DFT results

amorphous indium gallium zinc oxide with an atomic ratio of In:Ga:Zn = 4:2:3, O atom (neighbours Ga at 1.87 Å (which has 4 O), In at 2.04 Å (5 O), In at 2.19 Å (6 O)), melt-quench model no. 1, without defects, 1 eV smearing, energy calibration from the experimental ZnO peak position by r²SCAN with half a core hole (remark: not checked against measurements; a learned potential made the glass) → O K-edge absorption intensity at the top of peak 1 of 3 (as a cross section) 0.93 Mb, O K-edge XANES peak height (absolute cross section, 2nd of 3 peaks) 1.07 Mb, σ_peak (O K-edge XAS, peak 3 of 3) 1.06 Mb